DFT results

Compound & Symmetry & Case & Method & Remark & Result \\
\hline
Co₂Al₃Ni₃ & Pm, no. 6 & with the lattice vectors of Co₂Pd₃Ni₃ & HSE06 & - & density of states N(E) averaged over approximately E_F ± 0.2 eV 0.238 states/eV per atom; spin polarization around the Fermi energy 17.83 %; largest on-site spin moment 1.896 μ_B \\
GeSb₂Se₂Te₂ & R3̄m, no. 166 & at 2 GPa & r²SCAN & - & density of states N(E) averaged over approximately E_F ± 0.2 eV 0.440 states/eV per atom \\
MoNi₄ & I4/m, no. 87 & under uniaxial strain of -1.5% in the [110] direction & LDA & - & density of states N(E) averaged over approximately E_F ± 0.2 eV 1.030 states/eV per atom \\
1T-PdSe₂ & - & uniaxial ε_[11̄00] = +2%, ε_⊥ = 0 & HSE06 & - & density of states N(E) averaged over approximately E_F ± 0.2 eV 0.303 states/eV per atom; mean magnitude of the group velocity on the Fermi surface 4.740 10⁵ m/s; energy difference ΔE with respect to the unstrained lattice 3.724 meV per atom; uniaxial normal stress (compression negative) 2.886 GPa \\
Pd₂Ge & P6₃/mmc, no. 194 & with the lattice vectors of Pd₂Sn & r2SCAN-L & - & density of states N(E) averaged over approximately E_F ± 0.2 eV 0.659 states/eV per atom \\
SnGeCSi5 & P222 & - & TASK & - & density of states N(E) averaged over approximately E_F ± 0.2 eV 0.063 states/eV per atom \\
FeCo₃Ni₃ & R3m, no. 160 & - & PBEsol & - & density of states N(E) averaged over approximately E_F ± 0.2 eV 1.220 states/eV per atom; spin polarization around the Fermi energy -63.10 %; largest on-site spin moment 2.242 μ_B \\
HfZr₂NiSi₄ & Pm, no. 6 & - & PBEsol & - & density of states N(E) averaged over approximately E_F ± 0.2 eV 0.510 states/eV per atom \\
La₂NiLiSi₄ & Amm2, no. 38 & - & r²SCAN & - & density of states N(E) averaged over approximately E_F ± 0.2 eV 0.277 states/eV per atom \\
Ni₅CuIn₄ & P4/mmm, no. 123 & - & revTPSS & - & density of states N(E) averaged over approximately E_F ± 0.2 eV 0.492 states/eV per atom \\
Ag₂Ge₃ & P6₃/mmc, no. 194 & - & LDA & doubtful & density of states N(E) averaged over approximately E_F ± 0.2 eV 0.484 states/eV per atom \\
UCo₂Ni₂Sn & Imm2, no. 44 & biaxial ε_∥ = +1.2%, (100) plane & PBEsol & doubtful: the average over energy may be far from the value at the Fermi level itself, and can even change the other way & density of states N(E) averaged over approximately E_F ± 0.2 eV 1.209 states/eV per atom \\
In2AlAs2Sb & P-3m1 & -0.5% biaxial strain in the (0001) plane & HSE06 & - & density of states N(E) averaged over approximately E_F ± 0.2 eV 0.357 states/eV per atom \\
Sc2TaMn3 & P4/mmm & - & r²SCAN & - & density of states N(E) averaged over approximately E_F ± 0.2 eV 1.203 states/eV per atom; spin polarization around the Fermi energy -42.33 % \\
FePdN₂ & I4̄2d, no. 122 & - & PBEsol & - & density of states N(E) averaged over approximately E_F ± 0.2 eV 0.727 states/eV per atom \\
Mo₂NiAs & P2₁/m, no. 11 & - & v2-sregTM & - & density of states N(E) averaged over approximately E_F ± 0.2 eV 0.552 states/eV per atom \\
NiAgCu₆ & P2/m, no. 10 & at 7.5 GPa & LDA & - & density of states N(E) averaged over approximately E_F ± 0.2 eV 0.349 states/eV per atom \\
MoRh & P4/mmm, no. 123 & biaxial ε_∥ = -2.4%, (001) plane & PBEsol & - & density of states N(E) averaged over approximately E_F ± 0.2 eV 0.555 states/eV per atom; mean magnitude of the group velocity on the Fermi surface 7.177 10⁵ m/s; energy difference ΔE with respect to the unstrained lattice 27.07 meV per atom; avg. in-plane stress (+ = tension) -13.24 GPa \\
TaNbCo₃Al₃ & P4mm, no. 99 & biaxial ε_∥ = -1%, (001) plane & SCAN & doubtful: the average over energy may be far from the value at the Fermi level itself, and can even change the other way & density of states N(E) averaged over approximately E_F ± 0.2 eV 0.915 states/eV per atom \\
purple plague (AuAl₂) & - & under uniaxial strain of +1% in the [110] direction & r²SCAN & - & density of states N(E) averaged over approximately E_F ± 0.2 eV 0.294 states/eV per atom; mean magnitude of the group velocity on the Fermi surface 11.18 10⁵ m/s; energy difference ΔE with respect to the unstrained lattice 0.554 meV per atom; uniaxial normal stress (compression negative) 1.075 GPa \\
Pb₂BiTaO₆ & P4/mmm, no. 123 & at 8 GPa & r²SCAN & - & density of states N(E) averaged over approximately E_F ± 0.2 eV 0.198 states/eV per atom \\
HfAuZn4 & P6/mmm & -2.4% uniaxial strain along [0001], other dimensions held & OFR2 & - & density of states N(E) averaged over approximately E_F ± 0.2 eV 0.338 states/eV per atom \\
ZnSiS & P3m1 & - & TM & - & density of states N(E) averaged over approximately E_F ± 0.2 eV 0.306 states/eV per atom; mean magnitude of the group velocity on the Fermi surface 8.557 10⁵ m/s \\
MoGa & Pm3̄m, no. 221 & - & vdW-DF-C09 & - & density of states N(E) averaged over approximately E_F ± 0.2 eV 0.918 states/eV per atom; mean magnitude of the group velocity on the Fermi surface 5.403 10⁵ m/s \\
VMnCoPd & Pmmm, no. 47 & - & mBEEF & doubtful & density of states N(E) averaged over approximately E_F ± 0.2 eV 0.504 states/eV per atom; mean magnitude of the group velocity on the Fermi surface 3.651 10⁵ m/s; spin polarization around the Fermi energy -79.79 %; largest on-site spin moment 3.383 μ_B \\
MnNi₂Al₄ & R3̄m, no. 166 & - & PBEsol & - & density of states N(E) averaged over approximately E_F ± 0.2 eV 0.643 states/eV per atom; spin polarization around the Fermi energy -65.29 %; largest on-site spin moment 1.897 μ_B; E_MAE (easy axis > 0) -0.023 meV per atom; magnetocrystalline anisotropy constant K (K > 0 for an easy axis) -0.279 MJ/m³; orbital moment m_orb of the most strongly magnetic element 0.029 μ_B \\
In2BiSe & P4/mmm & - & HSE06 & - & density of states N(E) averaged over approximately E_F ± 0.2 eV 0.308 states/eV per atom; mean magnitude of the group velocity on the Fermi surface 10.74 10⁵ m/s; Hill-averaged shear modulus G_H 26.33 GPa; E_Hill 67.68 GPa; elastic stiffness c11 87.64 GPa; elastic stiffness c12 48.53 GPa \\
CuSnBi & R3̄m, no. 166 & at 6 GPa & r²SCAN & doubtful & density of states N(E) averaged over approximately E_F ± 0.2 eV 0.355 states/eV per atom \\
YIr₂In & P6₃/mmc, no. 194 & under uniaxial strain of +4.5% in the [11̄00] direction & MS-B86bl & doubtful: the average over energy may be far from the value at the Fermi level itself, and can even change the other way & density of states N(E) averaged over approximately E_F ± 0.2 eV 1.060 states/eV per atom \\
HfZrAg & I4mm, no. 107 & - & r²SCAN & - & density of states N(E) averaged over approximately E_F ± 0.2 eV 0.428 states/eV per atom; mean magnitude of the group velocity on the Fermi surface 4.611 10⁵ m/s; Hill-averaged shear modulus G_H 49.72 GPa; E_Hill 130.3 GPa; relative energy E_rel (reference: P4/nmm structure) -2.66 meV per atom; ν_VRH 0.310 \\
Al & Pa-3 & - & PBEsol & doubtful & density of states N(E) averaged over approximately E_F ± 0.2 eV 0.413 states/eV per atom \\
In₃BP₄ & Imm2, no. 44 & biaxial ε_∥ = -2.4%, (001) plane & r²SCAN & - & density of states N(E) averaged over approximately E_F ± 0.2 eV 0.091 states/eV per atom; energy difference ΔE with respect to the unstrained lattice 7.896 meV per atom; avg. in-plane stress (+ = tension) -2.187 GPa \\